DFT results

## bare Ru(0001) versus β-Si3N4(0001) with 6.0 OH and 6.0 NH per nm², initial uptake of (benzene)(1,3-cyclohexadiene)ruthenium with no inhibitor, precursor at 10 Pa
transition-state theory on rev-vdW-DF2//r²SCAN+rVV10 (no better than guessing on published processes) results
remark: this method missed its lab check on sticking probabilities; first steps on ideal surfaces, not a film's selectivity; the limits are for a further step that takes 1 s or no time; the slab has a lower form; this approach missed its lab check on selectivity; uptake on Ru(0001) may be too high; uptake on hydroxylated Si3N4 may be too low
lower limit of log10 of the uptake rate on Ru(0001) over that on hydroxylated Si3N4 at 150 °C: 8.9
lower limit of log10 of the uptake rate on Ru(0001) over that on hydroxylated Si3N4 at 250 °C: 8.3
lower limit of log10 of the uptake rate on Ru(0001) over that on hydroxylated Si3N4 at 350 °C: 7.8
upper-bound log₁₀ uptake-rate ratio, Ru(0001)/hydroxylated Si3N4, at 150 °C: 20.7
upper-bound log₁₀ uptake-rate ratio, Ru(0001)/hydroxylated Si3N4, at 250 °C: 20.4
upper-bound log₁₀ uptake-rate ratio, Ru(0001)/hydroxylated Si3N4, at 350 °C: 20.2